When the second intermediate in Hf–O bond cleavage of HfF3-OHf(OH)3 (HfO2 cluster model) by H3PO4 in water (3 further explicit waters, etchant at 1 mol/L, a path on which the metal first binds the new group; at this point: with the bond whole and a new group other than water on the metal) is calculated with B3LYP-D4/C-PCM, the Hf(central)–O(leaving) bond length is 2.171 Å.